Calculated properties

single Pt atom adsorbed at the B step edge (triangular microfacet) of Ag(111) by transition-state theory on PBEsol with r2SCAN+rVV10's prefactor (remark: the same calculation in r2SCAN+rVV10 missed its lab check on barriers; the adatom is metastable, as it's lower once it enters or rearranges the surface) -> per-path rate constant for interlayer hopping down the step at 25 °C 0.0044 s⁻¹, per-path rate constant for interlayer hopping down the step at 100 °C 3.7 s⁻¹, per-path rate constant for interlayer hopping down the step at 250 °C 8100 s⁻¹, per-path rate constant for interlayer hopping down the step at 400 °C 570000 s⁻¹
a single Mn adatom at a B step (with a triangular microfacet) of Ir(111) by transition-state theory on PBEsol with r2SCAN+rVV10's prefactor (remark: the same calculation in r2SCAN+rVV10 missed its lab check on barriers) -> per-path rate constant for interlayer hopping down the step at 25 °C 95000 s⁻¹, per-path rate constant for interlayer hopping down the step at 100 °C 2.9e+06 s⁻¹, per-path rate constant for interlayer hopping down the step at 250 °C 1.5e+08 s⁻¹, per-path rate constant for interlayer hopping down the step at 400 °C 1.3e+09 s⁻¹